formula, case, theory, remark, result
amorphous SiO₂ with a surface OH density of 4.1 nm⁻², "Si atom (in C3H9O3Si; bonded to 3 O, and to O of the surface) of the adsorbed product of the step O-H* + SiPh(OMe)3 → O-Si(OMe)3* + C6H6, coverage 0.69 per nm²", r2SCAN on r2SCAN+rVV10 geometries, "one small patch, and a learned potential made the glass; the surface is metastable, as it has a lower form; the product may have lower forms", "atoms-in-molecules (AIM) charge on Si in the ground state 3.21 e; Bader charge of Si with the core hole (hole charge included) 3.44 e; ΔN_Bader of the adsorbate (core-hole state minus ground state, overestimates charge transfer) 0.21"
2×1-reconstructed Si(100) slab with both atoms of every dimer singly H-terminated, "surface Si atom (bonded to H and Si, and to 2 F of the adsorbate; 0.8 Å above the adsorbate-free surface's top heavy atom) beside reacted ClF3 (split into Cl (on Si) and 3 × F (on Si)), coverage 0.85 per nm²", r2SCAN on r2SCAN+rVV10 geometries, other products may be lower, atoms-in-molecules (AIM) charge on Si in the ground state 2.17 e; Bader charge of Si with the core hole (hole charge included) 1.74 e